{"formula": "monoclinic La₂Y₃TaWO₁₂", "sg": "C2", "case": "(1 1 1̄) surface plane", "xc": "r²SCAN", "remark": "may be polar", "surface formation energy [J m-2]": 1.2}
{"formula": "tetragonal AcNi₂Sb₂", "sg": "P4/nmm", "case": "(1 0 3) surface plane, no spin", "xc": "r²SCAN", "surface formation energy [J m-2]": 0.9}
{"formula": "monoclinic BiP₉", "sg": "P2₁", "case": "(0 0 1) surface plane", "xc": "r²SCAN", "remark": "perhaps lowered by a distortion", "surface formation energy [J m-2]": 0.1}
{"formula": "triclinic Ca₃Ag₈BeV₁₆O₄₈", "sg": "P1", "case": "(1 0 0) surface plane", "xc": "GGA-PBEsol", "surface formation energy [J m-2]": 0.5}
{"formula": "rhombohedral TcHg₇GeAs₆P₆", "sg": "R3", "case": "(0001) surface plane", "xc": "r²SCAN+rVV10", "surface formation energy [J m-2]": 0.2}
{"formula": "Hf3As2", "sg": "Pnma", "case": "(201) surface", "xc": "r²SCAN", "surface formation energy [J m-2]": 1.7}
{"formula": "Ni8In4TaTe8", "sg": "P63/mmc", "case": "(0001) surface, no spin", "xc": "r²SCAN+rVV10", "surface formation energy [J m-2]": 0.9}
{"formula": "cubic Pt₉As₈", "sg": "Fm3̄m", "case": "(2 1 1) surface plane", "xc": "r²SCAN+rVV10", "surface formation energy [J m-2]": 1.2}
{"formula": "monoclinic Na₂BiScTe₄", "sg": "P2/m", "case": "(1 0 1̄) surface plane", "xc": "r²SCAN+rVV10", "surface formation energy [J m-2]": 0.4}
{"formula": "orthorhombic Ba₂Sr₂Ca₂H₇Cl₄F", "sg": "Pccm", "case": "(1 3 1) surface plane", "xc": "r²SCAN", "surface formation energy [J m-2]": 0.4}
{"formula": "tetragonal TiAs₂", "sg": "I4/mcm", "case": "(1 1 2) surface plane", "xc": "r²SCAN", "surface formation energy [J m-2]": 1.0}
{"formula": "triclinic Cd₂₇Be₆Ga₂S₃₅", "sg": "P1", "case": "(0 1 1̄) surface plane", "xc": "r²SCAN", "surface formation energy [J m-2]": 0.6}
{"formula": "monoclinic AsPSe₃", "sg": "P2₁/c", "case": "(0 1 0) surface plane", "xc": "r²SCAN+D4", "surface formation energy [J m-2]": 0.1}
{"formula": "Zr3Si2", "sg": "P4/mbm", "case": "(201) surface", "xc": "r²SCAN", "surface formation energy [J m-2]": 2.0}
{"formula": "trigonal CaBe₂As₂", "sg": "P3̄m1", "case": "(011̄1) surface plane", "xc": "r²SCAN", "surface formation energy [J m-2]": 0.5}
{"formula": "monoclinic Ga₂BAs₃", "sg": "Cc", "case": "(0 2 1) surface plane", "xc": "r²SCAN", "surface formation energy [J m-2]": 0.9}
{"formula": "HfRu3Be2Al6", "sg": "P6/mmm", "case": "(11-21) surface", "xc": "r²SCAN", "surface formation energy [J m-2]": 1.9}
{"formula": "Zn7Ga2", "sg": "P-31m", "case": "(11-20) surface", "xc": "r²SCAN", "surface formation energy [J m-2]": 0.5}
{"formula": "hexagonal Ag₃As₂O₆", "sg": "P6₃/mcm", "case": "(112̄1) surface plane", "xc": "r²SCAN", "surface formation energy [J m-2]": 0.3}
{"formula": "C3F4", "sg": "Pbcn", "case": "(001) surface", "xc": "r²SCAN+rVV10", "surface formation energy [J m-2]": 0.1}
{"formula": "orthorhombic Mg₂VN₃", "sg": "Cmc2₁", "case": "(0 1 0) surface plane", "xc": "r²SCAN+rVV10", "surface formation energy [J m-2]": 1.9}
{"formula": "CdIn3GeN5", "sg": "P21", "case": "(10-3) surface", "xc": "r²SCAN", "surface formation energy [J m-2]": 1.5}
{"formula": "orthorhombic Ba₃Sr₉Bi₄Br₁₂", "sg": "Pmmm", "case": "(1 2 0) surface plane", "xc": "r²SCAN", "surface formation energy [J m-2]": 0.3}
{"formula": "tetragonal MgCdZnF₆", "sg": "P4₂nm", "case": "(1 0 0) surface plane", "xc": "r²SCAN", "surface formation energy [J m-2]": 0.7}
{"formula": "orthorhombic BaCaGeO₄", "sg": "Pnma", "case": "(1 2 1) surface plane", "xc": "r²SCAN+rVV10", "remark": "perhaps lowered by a distortion", "surface formation energy [J m-2]": 1.0}
{"formula": "hexagonal ZrNbC₂", "sg": "P6₃/mmc", "case": "(101̄1) surface plane", "xc": "r²SCAN", "surface formation energy [J m-2]": 2.6}
{"formula": "rhombohedral Zn₃Ga₂₄N₂₇H₂", "sg": "R3m", "case": "(0001) surface plane", "xc": "r²SCAN", "surface formation energy [J m-2]": 2.2}
{"formula": "orthorhombic YOF", "sg": "Pnma", "case": "(1 0 1) surface plane", "xc": "r²SCAN", "surface formation energy [J m-2]": 1.0}
{"formula": "rhombohedral Mg₁₃GeTe₇Se₇", "sg": "R3", "case": "(415̄0) surface plane", "xc": "r²SCAN", "surface formation energy [J m-2]": 0.4}
{"formula": "trigonal Pt₃Ga₂Si₄", "sg": "P3̄m1", "case": "(011̄3) surface plane", "xc": "r²SCAN", "surface formation energy [J m-2]": 1.2}
{"formula": "rhombohedral COS", "sg": "R3m", "case": "(134̄1) surface plane", "xc": "r²SCAN+rVV10", "surface formation energy [J m-2]": 0.1}
{"formula": "trigonal ThMnAs₂", "sg": "P3̄m1", "case": "(011̄1) surface plane", "xc": "r²SCAN", "surface formation energy [J m-2]": 0.7}